Computed values

r2SCAN run on TiNbSn2 (Pmm2) finished: E_f = -0.25 eV per atom
r2SCAN run on CuFeO(AsO4) (C2/c) finished: crystallographic density Dx = 4.96 g/cm³, formation energy with respect to competing phases = 36 meV per atom, cohesion energy = 4.47 eV per atom
r2SCAN+rVV10 run on Na6Cd2O2(O2)3 (R3m) finished: mean atomic volume = 12.3 Å3/atom
the learned potential PET-MAD, at its own relaxed structure and not DFT's run on WGa (R-3m) finished: mean atomic volume of the MLFF-optimized structure = 15.72 Å3/atom, E_f (MLIP energies, MLIP-relaxed geometries) = 0.360 eV per atom, energy relative to competing phases from a machine-learning potential at its own optimized geometries = 390 meV per atom
r2SCAN run on Fe2AgGe (P-3) finished: mean atomic volume = 14.3 Å3/atom
r2SCAN run on Cd2Sc2O5 (P-1) finished: E_f = -2.63 eV per atom
HSE06 run on Y6ZnGe2S14 (P3) finished: computed energy gap = 3.13 eV
r2SCAN run on Sr4ScHO5 (I-4) finished: mean atomic volume = 16.3 Å3/atom